Computed values

Formula, Space group, Case, Method, Remark, Result
F-terminated Ge(111) with one F per top-layer Ge atom, -, "etch step Br2(g) → Br (on a further Ge) + Br (on a further Ge), with the surface's Ge-Ge and Ge-Ge parted, and Ge-F formed, and Ge-F parted (the first reaction of Br2 near the Ge-Ge back bond of (*Ge)GeF3; once the site has reacted with 2 F2), surface area of 1.25 nm² per cell", transition-state theory on RPBE//r²SCAN+rVV10, r2SCAN+rVV10 missed its lab check on barriers; an adsorbed atom starts beneath the surface; another bond may react more easily, log10 of the reaction rate per free site (s⁻¹) from the gas at 1 Torr and 25 °C -25.4; log10 of the reaction rate per free site (s⁻¹) from the gas at 1 Torr and 250 °C -13.6; log10 of the reaction rate per free site (s⁻¹) from the gas at 1 Torr and 600 °C -7.2
α-quartz SiO2(0001) with 9.7 geminal silanols per nm² and an OH-for-F exchange density of 9.7 nm⁻², -, "one impact of a neutral 25 eV Ar atom, normal incidence, impact parameter 1.19 Å to F (1.3 Å above the top) and 1.39 Å to Si (at the top), slab at 0 K, depths below the host's highest atom, negative above it", r²SCAN molecular dynamics, "one trajectory, not a mean", projectile nearest-neighbour distance after 1.2 fs 3.25 Å; projectile nearest-neighbour distance after 7.1 fs 2.65 Å; projectile nearest-neighbour distance after 13.1 fs 2.11 Å; projectile nearest-neighbour distance after 19.3 fs 1.75 Å; projectile nearest-neighbour distance after 20.7 fs 1.74 Å; projectile nearest-neighbour distance after 26.5 fs 1.97 Å
SiO2/Si(001) (model 3), -, "Si atom (bonded to 2 O at 1.65 Å, 1 B at 1.98 Å and 1 Si at 2.41 Å; bonded to the added B; 0.5 Å into the amorphous SiO2 from the interface) at a Si dangling bond (backed by three Si, a centre of the Pb family) with B in place of the Si (charge 0; 1.2 Å into the Si from the interface) in a stack", HSE06 ΔSCF, atoms' shifts narrowly missed their lab check; one small model of the interface; the frozen core made Si's shifts 12% too large in test molecules, Si 2p BE shift vs. the same atom without the defect -0.03 eV
InAl7N8, Cm, "Ce on Al's site, an ordered alloy, on the 2a site with 4 N neighbours at a mean 1.91 Å", DD-RSH-CAM, not checked against measurements, ZPL for capture of a valence-band hole (initial charge state 0) 2.85 eV; Franck–Condon shift for hole capture at charge 0 0.88 eV; average vibrational quantum for hole capture by a center of charge 0 79 meV; Huang–Rhys factor (lower bound) for hole capture in the 0 charge state 11.2; classical NMP hole-capture barrier (initial charge state 0) 1.10 eV; vertical emission energy for radiative hole capture by the 0 state 1.97 eV
trimolybdenum silicide (Mo3Si), Pm-3n, "solute Be atoms, Δμi ≤ 0 and vacancy E_f ≥ 0 as the only bounds on the rich limits, no limits from other compounds", RPBE on r²SCAN geometries, the same calculation in r2SCAN missed its lab check; this route is in doubt, "Mo-rich equilibrium activation enthalpy of diffusion via V_Mo, with its most stable site as the zero of energy 5.03 eV; equilibrium activation energy for diffusion by the Mo vacancy mechanism, relative to its most stable site (Si-rich limit) 2.99 eV"
MoO2(acac)2 adsorbed on Mo(321) precovered with 5.4 CO per nm², -, "1.67 nm² cell, acac: acetylacetonate", RPBE//rev-vdW-DF2, the same calculation in rev-vdW-DF2 missed its lab check on clean surfaces; an adsorbed state may be short-lived, adsorption energy difference from the bare surface (positive if weaker) 2.37 eV
CH3NHCH adsorbed on Co/Si-terminated CoSi2(110), -, -, optB88-vdW//rev-vdW-DF2, the same calculation in rev-vdW-DF2 missed its lab check, "E_form (ref. CH4(g), NH3(g), H2(g)) 1.43 eV"
"fluorinated m-HfO2(-111), F areal density 18.3 × 10¹⁴ cm⁻²", -, "ligand transfer F* + Al(CH3)3 → CH3* + AlF(CH3)2, which hands CH3 to a top Hf atom (originally bonded to 5 F and 3 O; already with 2 CH3 in place of as many F), surface area of 1.31 nm² per cell", rev-vdW-DF2//r²SCAN+rVV10, "not checked against measurements; a surface atom is also pulled from its site; the starting surface has a lower form; the surface is metastable, as it has a lower form", "energy of the separated products relative to the separated reactants 0.60 eV; reaction energy to the adsorbed products, referenced to the separated reactants, excluding desorption -1.22 eV; desorption energy (E_des) of the gas-phase product 1.83 eV"
surface reaction Rh(hfac)(CO)2* -> Rh(hfac)(CO)* + CO* over the (111) facet of Rh precovered with 23.5 B per nm², -, "1.57 nm² cell, hfac: hexafluoroacetylacetonate", rev-vdW-DF2, "this method missed its lab check on clean surfaces' barriers; the surface itself rearranges; the layer has a lower arrangement that the search missed; the barrier may be too high, as the path starts above the reactants' lowest state; the search may have missed a lower arrangement of the layer", transition-state energy relative to the adsorbed reactant 0.55 eV
substitutional Zn on an Hf site near the amorphous HfO2/amorphous InGa3Zn2O8 interface, -, "site in the amorphous HfO2 film, 1.3 Å off interface 2, CN = 6 (O)", HISS, one site in one model; involves a charge at which the stack's own anions bond to each other; not converged with the cell's size; the same calculation in HSE06 missed its lab check, (+2/-2) charge transition level above the a-InGa3Zn2O8 VBM 1.97 eV
C2H5 adsorbed on Ru(0001) precovered with 1.3 dmpd per nm², -, "1.59 nm² cell, dmpd: 2,4-dimethylpentadienyl", r²SCAN+rVV10//rev-vdW-DF2, the same calculation in rev-vdW-DF2 missed its lab check on clean surfaces, energy of formation from CH4(g) and H2(g) 0.90 eV
a-In–Ga–Zn–O with cation ratio In:Ga:Zn = 1:4:1, -, "O atom (bonded to 1 In and 2 Ga; 3.69 Å from the defect) at interstitial H (charge -1; as H on metal; nearest metals Ga at 1.8 Å, In at 1.9 Å, Ga at 2.2 Å, Ga at 3.2 Å and Ga at 3.3 Å)", r²SCAN, "not checked against measurements; a learned potential made the glass; usually not the lowest form at this charge; includes a lasting rearrangement of the glass; without the cell's charged background, about 0.2 eV higher per unit of positive charge; with the core hole its sign may differ", initial-state ΔBE(O 1s) vs. the O mean in the defect-free film -0.17 eV; initial-state O 1s core-level binding energy shift relative to the same atom in the defect-free structure -0.11 eV
gaseous Mo(NMe2)2, -, name: bis(dimethylamido)molybdenum, G0W0@ωB97X-D3(BJ)//ωB97X-D3(BJ), not checked against measurements, "ionisation energy of occupied level 13, counted from the highest, degenerate levels grouped 12.9 eV; ionisation energy of occupied level 14, counted from the highest, degenerate levels grouped 13.6 eV; ionisation energy of occupied level 15, counted from the highest, degenerate levels grouped 14.9 eV; ionisation energy of occupied level 16, counted from the highest, degenerate levels grouped 15.2 eV; ionisation energy of occupied level 17, counted from the highest, degenerate levels grouped 15.5 eV; ionisation energy of occupied level 18, counted from the highest, degenerate levels grouped 15.7 eV"
a-In–Ga–Zn–O with cation ratio In:Ga:Zn = 5:1:3, -, metal with a share of the trapped electrons at an O vacancy (charge 0), HSE06 ΔSCF on r²SCAN geometries, not checked against measurements; a learned potential made the glass; some sites may ionize in a larger cell; some sites aren't minima in HSE06, "site-averaged In 3d CLS (22 In sites, site BE minus mean In BE in the defect-free film) -0.31 eV; minimum In 3d core-level binding-energy shift over 22 In sites (relative to the In mean in the defect-free film) -0.84 eV; maximum ΔEB(In 3d) over 22 In-occupied sites, referenced to the mean for In in the defect-free film 0.13 eV; dispersion (1 s.d.) of indium 3d core-level shifts among the 22 such sites occupied by indium 0.27 eV; site-averaged In 3d CLS in 4-fold oxygen coordination (9 sites, site BE minus mean In BE in the defect-free film) -0.28 eV"
the gas-phase reaction MoH2Cp2 + Si(OCH3)(OSiH3)3 → MoH(OSi(OSiH3)3)Cp2 + CH4, -, second reactant: a molecular model of a methoxy group; surface modeled: silica, PW6B95-D3(BJ)//ωB97X-D3(BJ), not checked against measurements, enthalpy of the singlet transition state for step 2 of 2 relative to the separated reactants at 298 K 65.1 kJ mol⁻¹
the aqueous cleavage of the Ge-N bond of GeF3-NHGe(OH)3 (a cluster model of the oxidised surface of a nitride of Ge) by HF with H3O⁺, -, "3 further explicit waters, etchant at 1 mol/L, its parts already together, associative path", ωB97M-V/C-PCM//B3LYP-D4, this method missed its lab check, "complexation free energy at 25 °C (reactant complex minus separated reactants) 42.9 kJ mol⁻¹; Gibbs free energy at 25 °C of adduct intermediate Int1 referenced to the infinitely separated reactants 17.7 kJ mol⁻¹; relative Gibbs energy of TS2 (3 H transfers, 25 °C, separated reactants = 0) 28.0 kJ mol⁻¹; relative Gibbs energy of the adduct INT2 (25 °C, separated reactants as zero) 10.1 kJ mol⁻¹; relative Gibbs energy of transition state 3 (Ge-F formation and 2 H transfers, separated reactants = 0, 25 °C) -1.6 kJ mol⁻¹; Gibbs energy of the third reaction intermediate (adduct) minus the summed Gibbs energies of the individual reactants at 25 °C -45.5 kJ mol⁻¹"
monoclinic gallium oxide, -, "substitutional Mn impurity at the Ga site (Mn_Ga), octahedrally coordinated Ga site, +1 charge state, spin with 3 unpaired electrons", PBEsol (partly with r²SCAN force constants) + T-matrix, not checked against measurements; the defect's scattering is probably a little low; a charged defect's resonance can depend on the cell's size; leaves out scattering by the defect's spin or reorientation, lowest phonon resonance frequency (sharp or broad resonance) in the scattering phase shifts 7.3 THz
Al7BN8, Cm, "substitutional Er impurity at the B site, ordered alloy, chemical potentials vs. elemental references: 0 eV (Er), 0 eV (B)", r²SCAN with HSE06 band edges + a polaron self-interaction correction, not converged with the cell's size; the guest's 4f shell is frozen; not checked against measurements, charge-state +1 formation energy (EF at the VB maximum) -2.38 eV
HZO (HfZrO4), Pc, "substitutional N impurity at the O site adjacent to a substitutional Si impurity at the Hf site (N_O–Si_Hf), polar orthorhombic phase, Hf and Zr in alternate (001) planes, charge +3, at a 3-fold site of O, C1 symmetry, local vibrational mode: the highest of 2", PBEsol at r²SCAN's lattice, "its lab check passed, but had no case like this", mode frequency (harmonic) 950 cm-1
Ga-site vacancy close to the interface of Si3N4 on the polar Al0.25Ga0.75N faces, -, "3.2 Å deep in Al0.25Ga0.75N, measured from interface 1 (metal-polar (0001) face of Al0.25Ga0.75N against Si3N4), 4 N neighbours", HSE, one site in one model; the defect moves or rebonds away from this site; this method missed its lab check, "defect transition level above the valence band of Al0.25Ga0.75N for charge +4 → +3, without lattice relaxation after the transition 0.91 eV; Franck-Condon relaxation energy in charge state +3 after the vertical transition from +4 0.75 eV; total mass-weighted displacement, +4/+3 1.9 amu^½ Å"
amorphous ternary oxide containing indium and gallium in a mole ratio of 1 to 2, -, "Ga atom (neighbours O at 1.85, 1.90, 2.04, 2.30 and 2.32 Å; H at 1.62 Å; nearest metal In at 2.96 Å; 1.62 Å from the defect) at interstitial H (charge -1; as H on metal; nearest metals Ga at 1.6 Å, In at 2.1 Å, Ga at 2.8 Å, Ga at 2.8 Å and Ga at 2.8 Å)", HSE06 on r²SCAN geometries, such values missed their lab check; a learned potential made the glass; usually not the lowest form at this charge, C_Q(⁷¹Ga) -32.9 MHz; electric field gradient asymmetry parameter 0.66
a single Cu adatom at a B step (with a triangular microfacet) of Os(0001), -, -, transition-state theory on r²SCAN+rVV10, this method missed its lab check on barriers, ledge-diffusion hop rate per path along the step bottom at 25 °C 5400 s⁻¹; ledge-diffusion hop rate per path along the step bottom at 100 °C 280000 s⁻¹; ledge-diffusion hop rate per path along the step bottom at 250 °C 2.5e+07 s⁻¹; ledge-diffusion hop rate per path along the step bottom at 400 °C 3e+08 s⁻¹
Si–N bond scission by aqueous HF/H3PO4 in the SiN_x model cluster Si(NHSiH3)2F-NHSiH3, -, "associative reaction path, 1 M etchant as a preformed complex, 3 added explicit waters", ωB97M-V/C-PCM//B3LYP-D4, this method missed its lab check, free energy of the adduct INT4 relative to the isolated reactants at 25 °C 9.9 kJ mol⁻¹; relative free energy ΔG of the adduct IM5 at 25 °C (separated reactants taken as zero) -40.0 kJ mol⁻¹
c-indium oxide, -, "Ni interstitial defect (Ni_i), defect charge +2, spin magnetic moment 2 μB", r²SCAN, -, shortest Ni–O distance around Ni (×3) 2.08 Å; radial force constant kr between Ni and each of its 3 nearest O neighbours 3.0 eV/Å²; distance from Ni to each of its 4th through 6th closest O neighbors 2.25 Å; k_stretch(Ni–O) for the 4th–6th nearest O -0.1 eV/Å²; nearest-neighbor Ni–In distance 2.58 Å; Ni–In stretching force constant for the nearest In atom 5.7 eV/Å²